| Compound | Case | Functional | Remark | Adsorbate-induced shift of the vacuum level [eV] |
|---|---|---|---|---|
| CF₂ adsorbed on Si(100)-(2×1) with one NH₂ and one H per dimer, all NH₂ on the same side of the row | coverage 0.85 per nm², intact | r²SCAN+rVV10 | at best metastable, as a reacted form is lower in r2SCAN+rVV10 | 0.06 |